* Hg3CdS4 (Pmn21), F on S's site, site 2a at 0 0.83 0.13: r²SCAN+rVV10 with HSE06 band edges transition level above valence band (+1/0) 0.89 eV, transition level below conduction band (+1/0) 0.00 eV
* LaSbO4 (P21/c), Si on Sb's site: DFT-HSE06 (remark: further charges may be stable) transition level above valence band (+1/-1) 1.67 eV, transition level below conduction band (+1/-1) 3.29 eV